## aqueous [Ca(NH3)(H2O)7]²⁺, square antiprismatic, singlet
B3LYP-D4/C-PCM with no outer waters results
bond length from Ca to ammonia: 2.544 Å
shortest bond length from Ca to water: 2.460 Å
longest bond length from Ca to water: 2.509 Å